DFT results

ordered PbSe0.2Te0.8 (C2/m) (+2% (010) biaxial strain) was studied in DFT-r2SCAN, where its atomic volume equals 34.6 Å³ per atom. Within DFT-HSE06, Sc2SSe2 (Immm) (+3% biaxial strain in (001), no Poisson relaxation) is found to have a calculated VBM–CBM gap of 1.58 eV. Within DFT-r2SCAN, Sr3BiO (Pm-3m) is found to have a bulk elastic modulus of 41 GPa. Within MACE-MPA-0 (machine-learned potential), VAu4 (I4/mmm) is found to have a C44 of 32.14 GPa, a ν (Hill average) of 0.394, a longitudinal wave velocity of the polycrystalline aggregate of 3.250 km s⁻¹, a polycrystalline shear wave velocity of 1.361 km s⁻¹ and a Debye temperature ΘD from the average sound velocity of 177.7 K. WZrS2Se2 (P3m1) (+1.6% biaxial strain in the (0001) plane) was studied in GFN1-xTB (tight binding) (remark: doubtful: it relaxed to a cell whose proportions differ from the given one's by over 8%), where its lowest optical phonon frequency at Γ (imaginary shown as negative) equals 19.37 cm^-1. Within DFT-r2SCAN, Ga4Al3PAs6 (R3m) is found to have a lowest optical phonon frequency at Γ (imaginary shown as negative) of 38.92 cm^-1. Within DFT-HSE06, ordered InAs0.25Sb0.75 (Pmm2) is found to have a calculated direct band gap of 0.205 eV. Within DFT-HSE06, Be2Zn3S4Se (I-4m2) is found to have a calculated direct band gap of 3.868 eV, a mh* (harmonic average over directions) of 0.439 m0, a VRH shear modulus G of 43.30 GPa, a modulus of elasticity (Hill average) of 110.1 GPa, a C11 of 145.4 GPa and a C12 of 31.48 GPa. Within SCAN+rVV10, Fe3Co2Pd (P2/m) is found to have a density of electronic states g(E) within roughly 0.4 eV on either side of the Fermi level of 0.664 states/eV per atom, a degree of spin polarisation around EF of -63.63 % and a max. atomic spin moment ms of 3.077 μB. Within MACE-MPA-0 (machine-learned potential), NaCdClBr2 (P2_1/m) is found to have a bulk elastic modulus of 14 GPa. Sn4SSe2Te (Cmmm) (using the Pb4SSe2Te cell parameters) was studied in DFT-r2SCAN, where its mean nearest-neighbor separation equals 3.056 Å and its ⟨d⟩ from the Sn site to its 6 NNs equals 3.109 Å. Within PET-OMat-S (machine-learned potential), Hf2Au3Ag (P4mm) is found to have a formation enthalpy of -0.48 eV/atom. Within MACE-MPA-0 (machine-learned potential), Au2ZnGeTe4 (I-42m) is found to have an atomic volume of 31.3 Å³ per atom. rocksalt MgTe (under 1 GPa pressure) was studied in DFT-PBEsol (remark: without LO-TO splitting), where its top zone-centre optical mode equals 166 cm^-1. When MgTe (phase not stated) at ambient pressure is measured, the zone-centre TO phonon is 235 cm⁻¹ (300 K, Raman spectroscopy). Within DFT-r2SCAN, VSn3Se8 (P2/m) is found to have a density of electronic states g(E) within roughly 0.4 eV on either side of the Fermi level of 0.356 states/eV per atom, a degree of spin polarisation around EF of 47.04 % and a max. atomic spin moment ms of 1.434 μB. Rb2AuAgTe2 (C2/m) was studied in DFT-PBEsol, where its formation enthalpy equals -0.58 eV/atom.